Q: What does TPSS give for Ge2Si4W3 in Fmm2, orthorhombic (-1.6% biaxial strain parallel to (010))?
A: The calculated band gap E_g is 0.00 eV.

Q: What does MACE-MPA-0 (machine-learned potential) give for Bi2O6RuSc in R3, rhombohedral?
A: The lowest optical-branch frequency at the BZ center (negative for an imaginary mode) is 63.11 cm-1.

Q: What does DFT (PBEsol) give for CNNbW in P3m1, trigonal?
A: The formation enthalpy is -0.71 eV/atom.

Q: What does PBEsol+D3(BJ) give for w-BN in P63mc (+1.5% uniaxial strain along [0001])?
A: The ε(0) is 6.9.
Experimentally, unstrained BN (phase not stated) has a static permittivity of 7.1 (298 K, from infrared measurement).

Task: estimate the DFT (PBEsol) result for Cd3Te4Zn in P-43m, cubic.
Answer: volume per atom 32.6 Å^3/atom

Task: estimate the DFT (PBE) result for In3GaN3As in P3m1 (+2% biaxial strain in the (11-20) plane).
Answer: E_strained − E_unstrained 5.526 meV per atom and average in-plane stress (σ_xx + σ_yy)/2 (tensile > 0) 2.874 GPa

Q: What does DFT (PBE) give for MoTi2V2W in C2/m, monoclinic?
A: The bulk modulus is 178 GPa.

Task: estimate the DFT-LDA result for a freestanding sheet of As3Bi2Br3In2 (remark: doubtful).
Answer: E_vac − E_VBM 5.61 eV

Q: What does DFT (PBE) give for Ge2PbSn in P-4m2, tetragonal (uniaxial [100] strain of -0.75%) (remark: doubtful)?
A: The DOS near E_F (about ±0.2 eV) is 0.131 states/eV per atom.

Task: estimate the PBE+D3(BJ) result for AgAsH4O4 in P2/m, monoclinic.
Answer: As-site bond length averaged over the 6 nearest neighbours 2.186 Å

Q: What does DFT (r2SCAN) give for chalcopyrite-type Sb2SnZn (uniaxial [001] strain of +1.6%)?
A: The E_strained − E_unstrained is 1.299 meV per atom and the uniaxial stress (+ tensile, − compressive) is 0.834 GPa.

Q: What does DFT (PBEsol) give for a freestanding sheet of Pb2S4Se3Si2Te?
A: The calculated minimum direct band gap is 0.608 eV.